Computed values

| Crystal | Space group | Case | Functional | Remark | Net magnetic moment [μB/atom] |
|---|---|---|---|---|---|
| MnNi5 | Cmmm | - | r²SCAN | - | 1.14 |
| Rh3Ni5 | Cmmm | - | PBEsol | - | 0.22 |
| Rh5Co | P4/mmm | - | r²SCAN | doubtful | 0.00 |
| Hf2VSe4Te2 | C2/m | at 1.5 GPa | HSE06+D3(BJ) | - | 0.19 |
| Cu2GaMnSe4 | Aem2 | - | AM05+SOC | not the ground state | 0.52 |
| TaWCo9Cu | R3m | - | r²SCAN | - | 0.81 |
| NdMgPO | R-3m | - | B3LYP | - | 0.75 |
| VSn2PtSe8 | P3m1 | +1.6% uniaxial strain along [0001] | LDA | - | 0.10 |
| Ni5LiP | P4/mmm | +4.5% uniaxial strain along [110], other dimensions held | r²SCAN | - | 0.17 |
| MgMnCu2N | P4/mmm | - | HSEsol | - | 0.00 |
| Cr3Pd7 | C2/m | spins ferromagnetic | PBEsol | - | 0.89 |
| Co3In2B2 | Cmmm | - | LDA | - | 0.00 |
| Eu2CN2Cl2 | C2/m | - | HSE06 | - | 2.00 |
| NpCo2 | Fd-3m | +1.5% biaxial strain in the (001) plane | PBEsol | - | 0.00 |
| RhCo6Pt | P-6m2 | - | r²SCAN | - | 1.57 |
| FeRhCu | P4/nmm | - | r²SCAN | - | 1.05 |
| CrCu2ZnN | P4/mmm | - | LDA | - | 0.18 |
| Fe3Mo | Pm-3n | on the lattice of CrFe3 | PBEsol+SOC | doubtful | 1.38 |
| wolframite-type NiMoO4 | P2/c | +1.6% uniaxial strain along [010] | PBEsol | - | 0.33 |
| CsOsBr6 | R-3m | - | HSE06 | - | 0.38 |
| KMnBiCl6 | P312 | - | r²SCAN0 | - | 0.56 |
| LiCe2RuO6 | C2/m | - | PBEsol | - | 0.10 |
| Ni6ZnSn | P-6m2 | - | PBEsol | - | 0.12 |
| BaCaMnO4 | I4mm | +1.5% uniaxial strain along [001] | HSE06 | - | 0.00 |